Simulation summary

When LaPb2TaO6 (space group P4/mmm, No. 123) is calculated with DFT-PBE, the frequency of the lowest Γ-point optical mode (negative values denote imaginary frequencies) is -328.7 cm⁻¹.

We ran DFT (LDA) on SiGe (space group P-3m1) and found that its frequency of the lowest Γ-point optical mode (negative values denote imaginary frequencies) is 72.86 cm⁻¹.